α-cristobalite SiO2(101) with 4.9 single silanols per nm², band of the symmetric C-H stretch of CH3 bonded to C (2 modes per cell) at the reacting site after the step O-SiMe3* + AlMe2(OiPr) → O-AlMe(OiPr)* + SiMe4 (earlier: SiMe3(NMe2) binds at O-H and loses NMe2 as HNMe2), 1.6 nm² cell | PBEsol (remark: not checked against measurements; the product may have lower forms; rough, from few k-points) | infrared intensity (per cell, summed over both in-plane directions) 22 km/mol